DFT results

Crystal  Symmetry  System  Functional  V/N [Å3/atom]
Si₃C  R3m  uniaxial strain ∥ [11̄00]: -4.5%  GFN1-xTB (tight binding)  15.8